First-principles data

r2SCAN meta-GGA predicts that a Ga atom (bonded to 4 O; 3.37 Å from the defect) at interstitial H (charge -1; as H on metal; nearest metals In at 1.8 Å, In at 2.8 Å, Zn at 3.1 Å, Ga at 3.1 Å and Zn at 3.3 Å) in a-InGaZnO4 (cooling rate 270 K/ps) (remark: such values missed their lab check; a learned potential made the glass; usually not the lowest form at this charge) has a ⁷¹Ga quadrupolar coupling constant C_Q of -21.4 MHz and a quadrupole asymmetry parameter η of 0.40.